Computed values

reaction Co(tmeda)Cl2(g) + SiH4(g) → Co(s) + CH3N(CH3)CHCHN(CH3)CH3(g) + SiCl2(g) + 3 H2(g), tmeda: tetramethylethylenediamine / optB88-vdW//rev-vdW-DF2 (remark: this method missed its lab check, putting depositions too far uphill) / electronic reaction energy 1.67 eV / reaction free energy with each gas at 1 bar (200 °C) -0.68 eV / reaction free energy with each gas at 1 bar (300 °C) -1.09 eV / reaction free energy with each gas at 1 bar (400 °C) -1.50 eV
Al₂Cu [I4/mcm], La diffusion via vacancies, on the Al sublattice, in a pair with one Al vacancy / optB86b-vdW on r2SCAN geometries (remark: not checked against measurements) / solute-vacancy binding energy (positive if they attract) 1.61 eV
F⁻ attack on a WO₂(OH)-OWO₂OH cluster representing WO₃ with W–O bond rupture in aqueous medium, extra explicit waters: 3, etchant: 1 M, path: new group binds to the metal first / DLPNO-CCSD(T)/CBS//B3LYP-D4 plus ωB97M-V/SMD solvation (remark: this method missed its lab check; the change with temperature is unreliable; rough, as its top isn't a saddle; the metal has fewer neighbors than in many solids, so may react far more easily than its film; the metal may hold too few waters; ωB97M-V's barriers on metals are below measured ones; forms with a further bridge, which can be much lower, were left out) / log10 of the Eyring rate per bond in s⁻¹ (80 °C, 1 mol/L of etchant) 5.8
amorphous InGaO_x (In/Ga = 1/1), In atom (bonded to 5 O at 2.10 to 2.30 Å), pristine structure from quench run 5 / r2SCAN (remark: such values missed their lab check, which had only other elements; a learned potential made the glass) / quadrupole coupling C_Q of ¹¹⁵In 152 MHz / field-gradient asymmetry η 0.68
one Br atom on a free-standing h-BN sheet one atomic layer thick with a hole made by removing one six-membered ring, its 6 edge atoms each bearing a single H, at the saddle point for passage through the sheet / r2SCAN+rVV10 (remark: within the noise) / harmonic wavenumber of the guest with the sheet held still (3rd highest mode, negative if imaginary) -18 cm-1
zircon-type ZrSiO₄, F–vacancy complex (FO–VSi), global-minimum configuration found for each charge state / DD-r2SCAN (remark: not checked against measurements) / relaxation volume (charge -3, Fermi level at the valence band top) 9.5 Å³ / relaxation volume (charge -3, Fermi level at the conduction band bottom) -3.4 Å³ / slope of the formation energy with tensile biaxial strain in the (001) plane (charge -3, Fermi level at the valence band top) -111 meV/% / slope of the formation energy with tensile strain under uniaxial stress along [100] (charge -3, Fermi level at the valence band top, minimum over orientations) -67 meV/% / slope of the formation energy with tensile strain under uniaxial stress along [100] (charge -3, Fermi level at the valence band top, maximum over orientations) -38 meV/%
Si-site P complexed with H in the vicinity of the Si(001)–SiO₂ interface, distance from interface 1 into the Si: 7.8 Å / HSE06 (remark: one site in one model) / net spin moment (charge state +1) 1 μB / largest Hirshfeld spin of one atom, on P (charge state +1) 0.30 μB
amorphous InZnO_x (In/Zn = 1/3), O atom (neighbours Zn at 2.01 Å (which has 4 O), Zn at 2.01 Å (5 O), In at 2.09 Å (5 O), Zn at 2.10 Å (4 O)), defect-free, melt-quenched sample 6, broadened by 1 eV, energy scale aligned to the experimental peak of ZnO / LAK with a full core hole on r2SCAN geometries (remark: not checked against measurements; a learned potential made the glass) / peak cross-section of the O K-edge absorption (1st of 5 peaks) 1.05 Mb / peak cross-section of the O K-edge absorption (2nd of 5 peaks) 0.67 Mb / peak cross-section of the O K-edge absorption (3rd of 5 peaks) 0.48 Mb / peak cross-section of the O K-edge absorption (4th of 5 peaks) 0.45 Mb / peak cross-section of the O K-edge absorption (5th of 5 peaks) 0.46 Mb
α-cristobalite SiO₂(101) surface with 4.9 single silanol groups/nm², reaction O-H* + Si(OMe)4 + NH3 → O-Si(OMe)3* + MeOH + NH3 (first ligand exchange), in-plane supercell area of 1.63 nm² / HSE06-D3(BJ)//r2SCAN+rVV10 with a ωB97M-V cluster correction (remark: not checked against measurements) / co-adsorption energy of both molecules before reaction (negative if bound) -1.72 eV / reaction energy (from the separated reactants to the separated products) -0.69 eV / reaction energy (from the separated reactants to the adsorbed products, before desorption) -1.76 eV / desorption energy of both gaseous products 1.07 eV
bare monoclinic HfO2(001), surface Hf atom (bonded to 5 O, and to Cl of the adsorbate; 0.9 Å below the adsorbate-free surface's top heavy atom) beside intact adsorbed Si2Cl6, coverage 0.95 per nm² / PBEsol ΔSCF on r2SCAN+rVV10 geometries (remark: its lab check passed, but had no case like this; the surface is metastable, as it has a lower form; its calibration, in a metal, may not carry over; at best metastable, as a reacted form is lower; less sure for a transition metal in a compound) / core-level Hf 4f7/2 binding energy (from the vacuum level of the adsorbate-free surface, calibrated to one measured line) 21.90 eV
the aqueous cleavage of the Si-N bond of Si(OH)3-NHSiH3 (a cluster model of silicon nitride) by H3PO4, 1 further explicit water, etchant at 1 mol/L, associative path / r2SCAN-D4/SMD//B3LYP-D4 (remark: this method missed its lab check; ωB97M-V's Si-N barriers are far below those from measured etch rates) / Gibbs energy barrier at 25 °C (largest rise from the reactants or any minimum reached first) 28.8 kJ/mol / log10 of the Eyring rate per bond in s⁻¹ (25 °C, 1 mol/L of etchant) 7.7
rutile SnO₂, substitutional Mn on the Sn site (MnSn), charge +1, spin 2, about C2v symmetry, nucleus: Sn with 6 O at 2.02 to 2.25 Å, 3.94 Å from the atom with the most spin, mean of 2 alike / r2SCAN on HSE06 geometries (remark: the isotropic part lacks core polarization) / isotropic ¹¹⁹Sn hyperfine coupling a 23.8 MHz / axial ¹¹⁹Sn hyperfine coupling b (A∥ = a + 2b) 0.86 MHz
a-In–Ga–Zn–O with cation ratio In:Ga:Zn = 1:1:4, O atom (neighbours Ga at 1.84 Å (which has 4 O), Zn at 1.95 Å (4 O), Zn at 1.98 Å (5 O), Zn at 2.29 Å (4 O); 3.01 Å from the defect) at interstitial H (charge -1; as H on metal; nearest metals Zn at 1.6 Å, Zn at 1.7 Å, In at 2.9 Å, In at 2.9 Å and Zn at 3.0 Å) / r2SCAN ΔSCF (remark: not checked against measurements; a learned potential made the glass; usually not the lowest form at this charge; without the cell's charged background, about 0.2 eV higher per unit of positive charge) / core-level O 1s binding-energy shift (relative to its element's mean in the defect-free film) 0.30 eV
bare Ru(0001), band of the symmetric C-H stretch of CH3 bonded to three Ru (one mode per cell) at the reacting site after the step OMe* → O* + CH3* (earlier: OMe is adsorbed alone), 1.0 nm² cell / PBEsol (remark: not checked against measurements; the product may have lower forms) / infrared intensity (per cell, field normal to the surface) 0.2 km/mol
the reaction Si3H8* → SiH3SiH2* + SiH3* on Si-terminated NbSi2(10-12) precovered with 3.9 N(CH3)2 per nm², 1.53 nm² cell / r2SCAN+rVV10//rev-vdW-DF2 (remark: the same calculation in rev-vdW-DF2 missed its lab check on clean surfaces' barriers; the surface itself rearranges; the layer rearranges into a higher form than its reference, and a lower one may exist; an adsorbed state may be short-lived; only an estimate, as no saddle converged) / reverse activation barrier from the separately adsorbed products 1.72 eV
bare (110)-oriented Mo, band of the umbrella of CH3 bonded to three Mo (mixed with the antisymmetric deformation of CH3 bonded to three Mo; one mode per cell) at the reacting site before the step Me* + H* → CH4 (earlier: CH4 dissociates at a bond to H), in-plane cell area of 1.1 nm² / rev-vdW-DF2 (remark: not checked against measurements) / infrared intensity (per cell, field normal to the surface) 18 km/mol